SiO2 on the (110) surface of Si0.75Ge0.25 constrained in plane to the silicon lattice, Si dangling bond (backed by three Si, a centre of the Pb family) (charge -1; 0.6 Å into the Si0.75Ge0.25 from the interface; nearest its centre are Si at 0.0 Å, Si at 2.3 Å and Si at 2.4 Å) in a stack by PBEsol on HSE06 geometries (remark: atoms' shifts narrowly missed their lab check; one small model of the interface) => initial-state Si 2p binding-energy shift caused by the defect (one atom 0.0 Å from the defect's centre) -1.03 eV, initial-state Si 2p binding-energy shift caused by the defect (one atom 2.3 Å from the defect's centre) -0.52 eV, initial-state Si 2p binding-energy shift caused by the defect (mean over 2 atoms 2.4 Å from the defect's centre) -0.47 eV, initial-state O 1s binding-energy shift caused by the defect (mean over 2 atoms 3.3 Å from the defect's centre) -0.45 eV, initial-state Si 2p binding-energy shift caused by the defect (one atom 3.7 Å from the defect's centre) -0.38 eV, initial-state O 1s binding-energy shift caused by the defect (mean over 2 atoms 3.8 Å from the defect's centre) -0.35 eV
SiO2 on 4H-SiC(0001) and (000-1), O vacancy (charge +2; 2.7 Å into the amorphous SiO2 from the interface at the Si face (0001) of 4H-SiC; nearest its centre are Si at 1.3 Å, Si at 1.4 Å and O at 2.3 Å) in a stack by PBEsol on HSE06 geometries (remark: atoms' shifts narrowly missed their lab check; one small model of the interface) => initial-state Si 2p binding-energy shift caused by the defect (one atom 3.8 Å from the defect's centre) 0.76 eV, initial-state C 1s binding-energy shift caused by the defect (one atom 3.8 Å from the defect's centre) 2.14 eV